Hf4NbC5 (space group R-3m), (10-110) surface, ending in Hf4NbC5 over Hf4NbC5; r2SCAN; γ_surf 1.74 J/m²
ordered CdTe0.5Se0.5 (space group No. 115), Te-on-Cd antisite defect; DD-RSH-CAM (remark: further charges may be stable); charge-state transition level (+/2+) referenced to the VBM 0.36 eV; charge-state transition level (+/2+) under the CBM 1.40 eV; charge-state transition level (0/+) referenced to the VBM 0.71 eV; charge-state transition level (0/+) under the CBM 1.05 eV
germanium, diffusion of interstitial B, q = +1; RPA+ on HSE06's orbitals (remark: The program warned of gap_may_close); three-dimensional diffusion barrier 0.42 eV
Ga4V2Zr (space group No. 139), (100) surface, terminated by 2 Ga over ZrV2; r2SCAN; atom-projected moment m of the V atoms closest to the surface 1.65 Bohr magnetons
Sc5Rh (space group C2/m), (20-1) surface, ending in half a plane of Sc over Sc and Sc; r2SCAN; shift of the outer Sc atoms toward the vacuum, relative to the slab midplane -0.24 Å
Ag3CsSe2 (space group No. 12), (001) surface, terminated by Cs over Se, from the bulk band edges; r²SCAN+rVV10; electron affinity χ 2.02 eV
majindeite (Mo3Mg2O8), Mg monovacancy, 2b site (1/3, 2/3, 0), under the growth conditions most favorable for the defect; r²SCAN with HSE06 band edges; defect formation energy at the valence band maximum (q = -1) 3.74 eV; defect formation energy at the valence band maximum (q = -2) 5.24 eV
rutile germanium oxide, diffusion of interstitial As, q = +3; HSE06; migration energy along [0 1 0] 1.83 eV
elemental silicon, C interstitial paired with a substitutional Pt atom; HSE06 (remark: Pt_Si–C_i(0) can rearrange into a lower defect; the host may rearrange around Pt_Si–C_i(0); Pt_Si–C_i can rearrange into a lower defect; another spin is within 0.1 eV); total magnetic moment in charge state 0 0 Bohr magnetons
LaRbF4 (space group No. 62), (001) surface, terminated by Rb over F; r2SCAN; shift of the outer Rb atoms toward the vacuum, relative to the slab midplane -0.13 Å
RhZnF5 (space group No. 15), S incorporated on the F sublattice, Wyckoff 4e, x = 0, y = 0.12, z = 0.25; r²SCAN with HSE06 band edges; unpaired electron number in the q = +1 state 0.00; unpaired electron number in the q = 0 state 1; unpaired electron number in the q = -1 state 0.00
Cs2CdSn3Se8 (space group P212121); r²SCAN+rVV10; E_hull 0.0 meV atom⁻¹; cohesive energy of the solid 3.28 eV/atom; theoretical density 4.85 g/cc; spin-orbit-corrected formation energy per atom -0.788 eV/atom; vs observed: density 4.845 g/cm³ (orthorhombic, calculated from X-ray cell)
Nb6SrK2Cl18 (space group No. 148), (0001) surface, terminated by half a plane of Sr over KCl3, from the bulk band edges; r2SCAN; electron affinity χ 3.90 eV
sapphire (aluminium oxide), Si incorporated on the Al sublattice paired with Cl incorporated on the O sublattice; HSE06; pair binding energy (Fermi level at the valence band maximum, positive means attraction) -0.44 eV; pair binding energy (Fermi level in the middle of the gap, positive means attraction) -0.44 eV; pair binding energy (neutral pair from neutral constituents, positive means attraction) 3.15 eV
normal spinel magnesium thioindate, (211) surface, terminated by half a plane of In2S4 over S, from the bulk band edges; r2SCAN; ionization potential 7.52 eV
Pd2As (space group No. 36), (001) surface, terminated by Pd over As; r2SCAN; vacuum work function 4.65 eV
ZnPtBa2 (space group No. 160); r²SCAN+rVV10; single-layer strain on separation from the parent crystal 0.2 %; centre-to-centre layer separation in the crystal 8.35 Å; nearest atom-pair distance across the interlayer gap 4.91 Å
LuNb0.9Ta0.1O4 (space group C2/c), random alloy; HSE06; calculated band gap 5.24 eV
SnSc3B (space group No. 221), interchange of one Sc atom and one Sn atom, charge: 0; r2SCAN; formation energy of a close antisite pair 5.06 eV
NiZnO2 (space group No. 166), (10-11) surface, terminated by half a plane of Zn over O; r²SCAN+U; atom-projected moment m of the Ni atoms closest to the surface 1.64 Bohr magnetons
SnY2Te4 (space group No. 12), (100) surface, terminated by half a plane of Sn over Te, from the bulk band edges; r²SCAN+rVV10; electron affinity χ 3.97 eV
rhombohedral tetraaluminium tricarbide, C self-interstitial; r²SCAN with HSE06 band edges; spectral width of the emission at room temperature (e⁻ capture, initial q = +1) 0.54 eV
C30H28Co2N6O10 (space group No. 2), (10-1) surface, terminated by H (out of CH2) over 3 H (out of C2H3O), C2H2 (out of C3H3), C, 2 N (out of CoHN2), 2 C (out of C2O), CO (out of CNO), 2 H, C (out of CH), H, H, O, H, CH, half a plane of H, CN (out of CNO), C2O, CoHN2, C, C3H2 (out of C3H3) and C2H3O, from the bulk band edges; r²SCAN+rVV10; electron affinity χ 2.47 eV
monoclinic zirconium oxide, Mg incorporated on the Zr sublattice paired with C incorporated on the O sublattice; r2SCAN; E(d = 3.88 Å) − E(nearest pair) for q = -4 (lowest found) -0.70 eV; E(d = 4.05 Å) − E(nearest pair) for q = -4 (lowest found) -0.59 eV; E(d = 4.27 Å) − E(nearest pair) for q = -4 (lowest found) -0.71 eV; E(d = 4.4 Å) − E(nearest pair) for q = -4 (lowest found) -0.77 eV; E(d = 4.47 Å) − E(nearest pair) for q = -4 (lowest found) -0.66 eV; E(d = 4.52 Å) − E(nearest pair) for q = -4 (lowest found) -0.56 eV